{"compound": "tetragonal MgIrZn2", "space_group": "I-4m2, no. 119", "method": "DFT (r2SCAN)", "density of states within about 0.4 eV of the Fermi level [states/eV per atom]": 0.344}
{"compound": "Hf2Co3Ge", "system": "(10-10) film, about 9 Å thick (on the ordered crystal's own axes), with Mn for the outermost Co", "method": "HISS", "remark": "doubtful", "work function [eV]": 4.16}